Crystal	Space group	Case	Functional	Remark	Total effective activation energy along c for diffusion by vacancy pairs (divacancies) at 300 °C, formation plus migration [eV]	c-axis effective activation energy for diffusion mediated by Al interstitials at 300 °C, E_f + Em [eV]
Ni5Al3	Cmmm	0.2 at.% excess Al, with the a axis shorter than b	RPBE + dilute-defect thermodynamics	the same calculation in r2SCAN missed its lab check on diffusion in compounds; a lower path may exist	3.39	4.68